Computed values

BaCu3S3 [Pm-3n]
functional: r²SCAN
imaginary part of the dielectric constant due to interband transitions at 0.5 eV: 22
imaginary part of the dielectric constant due to interband transitions at 0.75 eV: 15
imaginary part of the dielectric constant due to interband transitions at 1 eV: 4.2
imaginary part of the dielectric constant due to interband transitions at 1.25 eV: 2.2
imaginary part of the dielectric constant due to interband transitions at 1.5 eV: 0.98
imaginary part of the dielectric constant due to interband transitions at 2 eV: 0.33

MoCrSi$_4$ [C2/m, no. 12]
functional: r²SCAN
imaginary part of the dielectric constant due to interband transitions at 3 eV: 20
imaginary part of the dielectric constant due to interband transitions at 5 eV: 24

V$_2$Ru$_3$Ir$_3$ [P$\bar{6}$m2, no. 187]
functional: r²SCAN
imaginary part of the dielectric constant due to interband transitions at 0.5 eV: 119
imaginary part of the dielectric constant due to interband transitions at 0.75 eV: 59
imaginary part of the dielectric constant due to interband transitions at 1 eV: 45
imaginary part of the dielectric constant due to interband transitions at 1.25 eV: 47
imaginary part of the dielectric constant due to interband transitions at 1.5 eV: 47
imaginary part of the dielectric constant due to interband transitions at 2 eV: 47

Ca$_2$MgAg [P4/mmm, no. 123]
functional: r²SCAN
imaginary part of the dielectric constant due to interband transitions at 0.5 eV: 43
imaginary part of the dielectric constant due to interband transitions at 0.75 eV: 11
imaginary part of the dielectric constant due to interband transitions at 1 eV: 5.0
imaginary part of the dielectric constant due to interband transitions at 1.25 eV: 3.6
imaginary part of the dielectric constant due to interband transitions at 1.5 eV: 6.9
imaginary part of the dielectric constant due to interband transitions at 2 eV: 6.6